Calculated properties

With MACE-MPA-0 (machine-learned potential), we obtain for Sr2Pb3GeSb3As (Cm) a transverse wave speed cT in a polycrystalline solid of 1.498 km s⁻¹ and a θD^el of 154.9 K.
With r2SCAN, we obtain for BaRaSe2 (Pmmn) (superlattice with 2/2 periodicity) a volumetric mass density of 5.632 g cm⁻³, a mean NN distance of 3.341 Å, a unit-cell edge length a of 4.767 Å, a unit-cell parameter b of 6.754 Å, a unit-cell parameter c of 9.548 Å and an avg. distance from Ra to its 6 NNs of 3.402 Å.